DFT results

## Cd2FeHgTe4 [Pmm2]
optB88-vdW+U results
net moment: 0.00 μB/atom

## LuScNi2Ga4 [Amm2]
AM05 results
calculated band gap: 0.00 eV

## Y6O6TeS2 [P-31m], on the lattice of Sm6O6TeS2
mBEEF results
calculated smallest direct gap: 2.794 eV

## NaHg2GaO4 [I-42m]
DFT-PBEsol results
volume: 15.3 Å³/atom